formula; case; method; remark; result
OH-terminated anatase TiO₂(001) (4.7 terminal OH nm⁻²); "I atom (in HI2OTi; bonded to Ti; accepting an H bond from O; one of 2 alike) of the adsorbed product of the step O-TiI3* + H2O → O-TiI2(OH)* + HI (earlier: TiI4 binds at O-H and loses I as HI), coverage = 0.78/nm2"; r²SCAN ΔSCF on r²SCAN+rVV10 geometries; "not checked against measurements; the real surface's full reconstruction is left out; the product may have lower forms"; "core-level I 3d5/2 binding-energy shift (relative to I bonded to Ti in gaseous titanium tetraiodide) -1.61 eV; initial-state part of the I 3d5/2 shift (relative to I bonded to Ti in gaseous titanium tetraiodide) -0.74 eV; final-state (screening) part of the I 3d5/2 shift (relative to I bonded to Ti in gaseous titanium tetraiodide) -0.87 eV"
amorphous Al₂O₃ with 7.2 F atoms/nm²; I atom (bonded to Si) of intact adsorbed SiH2I2, coverage = 0.90/nm2; HSE06 ΔSCF on r²SCAN+rVV10 geometries; "not checked against measurements; one small patch, and a learned potential made the glass; the surface is metastable, as it has a lower form"; ΔBE(I 3d5/2) vs. I bonded to Si in SiH₂I₂(g) 0.10 eV
bare W(110); "I atom (bonded to Si, and to W of the surface; one of 2 alike) of intact adsorbed SiH2I2, coverage 0.88 per nm²"; PBEsol ΔSCF on r²SCAN+rVV10 geometries; "not checked against measurements; at best metastable, as a reacted form is lower"; I 3d5/2 binding energy shift relative to I bonded to Si in gas-phase SiH₂I₂ (work function of the adsorbate-free surface added) -2.09 eV
beta-Ga₂O₃ (010) (clean surface); I atom (bonded to Ga of the surface) of reacted SiH2I2 (split into SiH2 (on O) and 2 × I (on Ga)), coverage = 0.73/nm2; r²SCAN ΔSCF on r²SCAN+rVV10 geometries; "not checked against measurements; the surface is metastable, as it has a lower form; other products may be lower"; "ΔBE(I 3d5/2) vs. I bonded to Si in SiH₂I₂(g) -1.57 eV; initial-state contribution to the I 3d5/2 core-level shift relative to I bonded to Si in gas-phase SiH₂I₂ -0.33 eV; final-state relaxation contribution to the I 3d5/2 chemical shift from iodine bonded to silicon in the free SiH₂I₂ molecule -1.24 eV"
adsorbate-free CoSi₂(111) cut to expose an intact Si-Co-Si sandwich layer; I atom (bonded to Ti, and to Si of the surface) of intact adsorbed TiI4, coverage = 0.91/nm2; RPBE ΔSCF on r²SCAN+rVV10 geometries; "not checked against measurements; partly dissociated, with a bond stretched by over 18%; at best metastable, as a reacted form is lower"; core-level I 3d5/2 binding-energy shift (relative to I bonded to Ti in gaseous titanium tetraiodide, after adding the adsorbate-free surface's work function) -1.57 eV
Ru(0001)-p(2×2)-O (θ = 1/4, hcp sites); I atom (bonded to Si) of intact adsorbed SiI4, coverage = 0.99/nm2; RPBE ΔSCF on r²SCAN+rVV10 geometries; "not checked against measurements; at best metastable, as a reacted form is lower; a charge-transfer final state, so the main line may lie higher"; I 3d5/2 binding energy shift relative to I bonded to Si in gas-phase SiI₄ (work function of the adsorbate-free surface added) -2.12 eV
clean c-TaN(100) with a distorted structure; "I atom (in I2Si; bonded to Si, and to Ta of the surface; one of 2 alike) of reacted SiI4 (split into I2Si (on Ta) and 2 × I (on Ta)), coverage = 0.65/nm2"; r²SCAN ΔSCF on r²SCAN+rVV10 geometries; "not checked against measurements; the thin slab distorts; the surface is metastable, as it has a lower form; the slab is probably too thin, so it may be 0.4 eV off; other products may be lower"; "I 3d5/2 binding energy shift relative to I bonded to Si in gas-phase SiI₄ (work function of the adsorbate-free surface added) -3.53 eV; I 3d5/2 BE shift, initial-state part (adsorbate-free surface WF added, reference: I bonded to Si in gas-phase SiI₄) -1.37 eV; I 3d5/2 BE shift due to final-state effects, referenced to I bound to Si in SiI₄ vapor (WF of the adsorbate-free surface added to the BE) -2.16 eV"
bare Mo(110); I atom (bonded to 3 Mo of the surface) of reacted TiI4 (split into I3Ti (on Mo) and I (on Mo)), coverage 0.89 per nm²; RPBE ΔSCF on r²SCAN+rVV10 geometries; "not checked against measurements; other products may be lower"; core-level I 3d5/2 binding-energy shift (relative to I bonded to Ti in gaseous titanium tetraiodide, after adding the adsorbate-free surface's work function) -1.40 eV